First-principles data

| Compound | Space group | Method | Formation enthalpy [eV per atom] |
|---|---|---|---|
| Sr2Au3Hg | Cm | r2SCAN+rVV10 | -0.71 |